Computed values

Li2O (Fm-3m), (111) surface, 13.4 Å film; PBE; mean nearest-neighbour distance: 2.000 Å; height difference between the highest and lowest nuclei in the film: 11.96 Å; smallest interatomic separation: 1.989 Å
B4P3N, sheet; PBE; mean nearest-neighbour distance: 1.650 Å; thickness excluding van der Waals radii: 0.000 Å; lattice constant a: 6.093 Å; average bond length from N to its 3 closest atoms: 1.525 Å; average bond length from P to its 3 closest atoms: 1.845 Å
Co2CuAl (C2/c), (001) surface, 6.2 Å film; PBEsol; mean nearest-neighbour distance: 2.412 Å; height difference between the highest and lowest nuclei in the film: 4.601 Å; smallest interatomic separation: 2.342 Å
half-Heusler BiCoZr(110), slab thickness = 11.0 Å; r2SCAN; mean nearest-neighbour distance: 2.573 Å; height difference between the highest and lowest nuclei in the film: 9.246 Å; smallest interatomic separation: 2.401 Å
Ru2B3 (P63/mmc), (10-10) surface, 5.0 Å film; PBEsol; mean nearest-neighbour distance: 1.970 Å; height difference between the highest and lowest nuclei in the film: 3.125 Å; smallest interatomic separation: 1.749 Å
ZnS (R3m), (11-20) surface, 5.8 Å film; PBE; mean nearest-neighbour distance: 2.294 Å; height difference between the highest and lowest nuclei in the film: 4.092 Å; smallest interatomic separation: 2.261 Å
Ruddlesden-Popper Ba2PbO4 (I4/mmm), (001) surface, 13.3 Å film; PBEsol; mean nearest-neighbour distance: 2.300 Å; height difference between the highest and lowest nuclei in the film: 10.87 Å; smallest interatomic separation: 2.120 Å
TaNiB2, (001) film, about 8 Å thick, with Pt for the outermost Ni; PBEsol; mean nearest-neighbour distance: 1.980 Å; thickness excluding van der Waals radii: 6.976 Å; first-neighbor distance from a substitutional site to the film's host atoms: 2.164 Å